Rh3W in P63/mmc, No. 194, substitutional Sr impurity at the Rh site (Sr_Rh), 5.56% Sr-doped by r2SCAN+SOC => density of states within about 0.4 eV of the Fermi level 0.741 states/eV per atom
Ni4TiHf2Ge4 in Immm, No. 71, neutral Ni-on-Ge antisite defect (Ni_Ge) (9-fold site), 33 atoms/cell by PBEsol => density of states within about 0.4 eV of the Fermi level 0.556 states/eV per atom
HfTi2AlN in Cmcm by SG4 => density of states within about 0.2 eV of the Fermi level 0.520 states/eV per atom
K2HfF6 in P-62m by TASK (remark: doubtful) => mean electron mass 2.88 electron masses
V6W5Mo in C2/m, Ta substituting for W (site 2 of 3), 1 in 10 by r2SCAN => substitution energy 0.25 eV
TlInCl6 in C2 by vdW-DF-C09 => mean electron mass 0.67 electron masses
Bi2Sc2Sr2S(100) in I4/mmm, No. 139, film thickness 4.9 Å by r2SCAN => computed band gap 0.00 eV
Pt5V4Nb in P4/mmm, No. 123, substitutional Au impurity at the Pt site (Au_Pt) (site 3 of 3), 20% Au-doped by HSE06 => density of states within about 0.4 eV of the Fermi level 0.520 states/eV per atom
Ni3Co3V in P63/m, No. 176 by PBEsol => elastic constant C13 135.8 GPa, elastic constant C33 457.8 GPa, elastic constant C44 95.80 GPa, largest spin moment on one atom 1.485 μB, Poisson's ratio (Hill average) 0.299, longitudinal speed of sound in a polycrystal 6.525 km/s
SbVO4(001) in P21/c, No. 14, film thickness 10.3 Å by HSE06 (remark: not the ground state) => ionization potential 5.56 eV
VTe4 in P4/nbm, No. 125 by r2SCAN => net moment 0.24 μB per atom
CaLiAs, (001) surface slab, film thickness ~8 Å by LDA => computed smallest direct gap 0.808 eV